First-principles data

We ran PBEsol on Sr2P2O2S3 (C2/m) (remark: doubtful) and found that its electron band mass is 0.36 m₀.
We ran r²SCAN+rVV10 on MnCuZn6 (P4/mmm) (+2% biaxial strain in the (001) plane) and found that its magnetic moment is 0.42 μ_B/atom.
When LiHf2N3 (P-3m1) is calculated with PET-OMAD-S (machine-learned potential), the elastic stiffness constant C44 is 49.16 GPa, the Poisson's ratio (Hill) is 0.242, the longitudinal sound velocity v_l (polycrystalline) is 5.162 km/s, the polycrystalline shear wave velocity is 3.011 km/s and the Debye temperature derived from elastic moduli is 443.6 K.
We ran PET-OMat-S (machine-learned potential) on Cu2HgSnS4 (I-42m) (+1% [110] uniaxial strain) (remark: without LO-TO splitting) and found that its highest Γ-point phonon frequency is 319 cm^-1.
When Cu2HgGeS2Te2 (C2) ((010)-plane biaxial strain: +2%) is calculated with r2SCAN, the frequency of the lowest Γ-point optical mode (negative values denote imaginary frequencies) is 39.41 cm^-1.
When Mg3N2 (R-3c) (-0.5% [0001] uniaxial strain) is calculated with PBEsol, the frequency of the lowest Γ-point optical mode (negative values denote imaginary frequencies) is 221.9 cm^-1, the average lattice thermal conductivity at 300 K is 14.84 W m-1 K-1, the κ_ph(300 K) perpendicular to the c axis is 14.36 W m-1 K-1, the c-axis phonon thermal conductivity κ_ph at T = 300 K is 15.81 W m-1 K-1 and the average lattice thermal conductivity of the isotopically pure crystal at 300 K is 15.50 W m-1 K-1.
We ran r²SCAN+rVV10 on CoSi2N2S2 (C2/m) (at 2 GPa) and found that its maximum atom-resolved spin moment is 1.034 μ_B.
When CuZrGe (I4/mmm) (in the CuTiGe lattice) is calculated with PBEsol, the D(E) averaged from about 0.2 eV below to about 0.2 eV above E_F is 0.278 states/eV per atom, the (ρλ)_avg over directions is 16.35 10⁻¹⁶ Ω m² and the ab-plane ρ × λ is 15.50 10⁻¹⁶ Ω m².
We ran r2SCAN on Rb2Li2PtO4 (C2/m) (on the lattice of K2Li2PtO4) and found that its ⟨d_NN⟩ is 2.074 Å and its average Rb-site bond length (8 nearest neighbors) is 2.822 Å.
We ran MACE-MPA-0 (machine-learned potential) on Ni2PtAl3 (Cmmm) (on the lattice of Ni2CuAl3) and found that its frequency of the lowest Γ-point optical mode (negative values denote imaginary frequencies) is 73.87 cm^-1.
When Be3Zn3S4Te2 (P3m1) is calculated with HSE06, the calculated E_g (direct) is 2.350 eV and the reciprocal of the direction-averaged inverse hole effective mass is 0.365 m₀.
When BN (Fmm2) (shear strain of +1.5% between the [100] and [010] directions) is calculated with LDA, the strain energy per atom is 0.076 meV atom⁻¹ and the shearing stress is 0.194 GPa.
When LaAuGa2 (R-3m) is calculated with AM05, the frequency of the lowest Γ-point optical mode (negative values denote imaginary frequencies) is 74.33 cm^-1.
When Mg2PbSiPAs3 (P1) is calculated with HSE06, the calculated band-gap energy is 1.32 eV.
When Ti2TaNbCu8 (C2/m) is calculated with HISS, the D(E) averaged from about 0.4 eV below to about 0.4 eV above E_F is 0.309 states/eV per atom.
When YBiS2Se (P2/m) is calculated with rev-vdW-DF2, the cell volume per atom is 26.9 A^3/atom.